DFT results

| Crystal | Theory | Remark | Schottky barrier height for electrons [eV] | Schottky barrier height for holes [eV] |
|---|---|---|---|---|
| BeTe(110) with a Ru2Si overlayer | r²SCAN with HSE06 band edges | this method failed a lab check: a barrier's change between two contacts on one III–V crystal; this method failed a lab check: a barrier's change between two nitrides or other such compounds on Si or Ge | 1.31 | 1.10 |
| rhombohedral HgIn(11-20)/cubic SrS(100) contact | r²SCAN+rVV10 with HSE06 band edges | this method failed a lab check: a barrier's change between two metals on one substrate | 0.919 | 2.50 |
| trigonal Sc2C(01-11)/cubic ZnS(110) contact | r²SCAN+rVV10 with HSE06 band edges | this method failed a lab check: a barrier's change between two metals on one substrate | 0.719 | 2.68 |
| 1L PtTe2 contacted by TiC(100) | r²SCAN+rVV10 with HSE06 band edges | this method failed a lab check: a barrier's change between two contacts, against spectra | 0.653 | -0.00223 |